Computed values

ZrN (space group Fm-3m), interstitial P, most stable site, P takes a site of N and pushes that atom out, P next to 1 N, host N displaced off the lattice sites by r2SCAN => QTAIM atomic charge q(P) -0.80 e, V_Bader(P) 15.5 Å^3
(111)-oriented silicon with its outermost atoms capped 1:1 by CH3, Ru atom (in HO2Ru; bonded to H and 2 O, and to C of the surface) of reacted RuO4 (split into HORu (with H from the slab, on C) and 3 × O (on Si)), coverage 0.87 per nm² by r2SCAN+rVV10 (remark: other products may be lower) => interatomic distance between bonded Ru and H atoms 1.57 angstrom, min. Ru-O bond distance 1.67 angstrom, longest Ru–O bond length 2.17 angstrom, interatomic distance of the Ru-C bond (adsorbate to substrate) 2.03 angstrom, height above the topmost non-hydrogen atom of the adsorbate-free surface 0.4 angstrom
alpha-quartz GeO2 (space group No. 152), Al at the Ge position neighboring H in an interstitial position (Al_Ge–H_i), charge 0, C1 symmetry by r2SCAN => bond length r(H–O) in the defect centre 0.984 angstrom, H...O separation between the hydrogen of the defect and the closest acceptor it points towards 2.098 angstrom, interatomic distance d_Al–O from the defect Al, averaged over 3 adjacent O atoms 1.720 angstrom, total spin moment m_spin 0 Bohr magnetons
the reaction Ti(CH3)Cl3* → Ti(CH3)Cl2* + Cl* on Al-terminated γ-TiAl(110) precovered with 17.5 Al per nm², 1.37 nm² cell by r2SCAN+rVV10//rev-vdW-DF2 (remark: the same calculation in rev-vdW-DF2 missed its lab check on clean surfaces' barriers; the energy of spin polarization is rev-vdW-DF2's; DFT didn't follow the whole path; the slab's lower magnetic state isn't used) => activation energy from the adsorbed reactant 0.11 eV, apparent activation energy relative to the gas-phase reactant -0.29 eV
rhombohedral LaAlO3 (space group No. 167), Mn at the Al position (Mn_Al), net spin 4 μB at charge 0 and 5 μB at charge -1 by DD-r2SCAN (remark: such values missed their lab check) => FWHM at 0 K of the luminescence from hole capture by a centre of charge -1 0.58 eV
reaction cyclo[CCHCHCHCH]* → CHCHCHCHC* on Si-terminated hexagonal MoSi2(10-11) by rev-vdW-DF2 => breaking C–C bond length in the transition state 2.04 angstrom, imaginary frequency of the transition state (magnitude, rigid slab) 327 cm^-1, net Bader charge of the adsorbate at the transition state -1.94 e, zero-point vibrational energy correction to the forward reaction barrier -0.10 eV
ordered Hf0.5Zr0.5O2 (space group No. 7), O monovacancy neighboring H in an interstitial position (V_O–H_i), on the O site with 2 Hf + 2 Zr neighbours at a mean 2.19 Å, net spin 0 μB at charge -1 and 1 μB at charge -2, in a metastable form at charge -2 by HISS (remark: the host also self-traps holes; such values missed their lab check) => FWHM at 0 K of the luminescence from hole capture by a centre of charge -2 0.49 eV
GaF3(01-12) at its sixfold site, reaction Ga* + 3 F* + Si(CH3)3(OCH3)(g) → Ga vacancy + GaF2(OCH3)(g) + SiF(CH3)3(g) at a top Ga atom (originally bonded to 6 F), 2.01 nm² cell by r2SCAN+rVV10 (remark: this method missed its lab check on which materials etch) => ΔE_rxn per atom removed (overall reaction) 4.32 eV
Al1 Sb1, Li in an interstitial position (Li_i), with the pure elements as reservoirs by rev-vdW-DF2 with HSE06 band edges (remark: a lower state may be missing; not checked against measurements) => defect formation enthalpy with the Fermi energy at midgap -0.25 eV, favoured charge state with the Fermi energy at the middle of the band gap 1 e
quartz (SiO2) (space group No. 154), Al at the Si position neighboring Zr at the Si position (Al_Si–Zr_Si), charge 0, spin 1/2, about C1 symmetry, nucleus: Si with 4 O at 1.60 to 1.62 Å, 4.78 Å from the atom with the most spin by PBEsol on HSE06 geometries (remark: HSE06, which gave the structure, may spread the hole too far) => N↑ − N↓ in the atom's Voronoi cell 0.000 electrons
dissociation of adsorbed CF3 into adsorbed CF2 and F on Rh(100) by RPBE//rev-vdW-DF2 (remark: not checked against measurements) => energy of reaction with all species adsorbed separately -0.39 eV
ordered Sc0.125Al0.875N (space group No. 8), B at the Sc position (B_Sc), an ordered alloy by r2SCAN => number of unpaired electrons (q = +1) 1, number of unpaired electrons (q = 0) 0.0